DFT results

(11-20)-oriented NiCo3Fe3 surface (#160), d_slab = 4.9 Å | GGA-PBEsol | electronic density of states near the Fermi level (within about 0.2 eV) 1.084 states/eV per atom | spin polarization P close to the Fermi level -60.66 % | maximum local spin moment 2.925 μB
(11-20)-oriented Mo3CrC2N2 surface (#156), d_slab = 4.2 Å | HSE03 (remark: doubtful: it includes the strain energy of another functional's geometry) | E_surf 3.11 J/m^2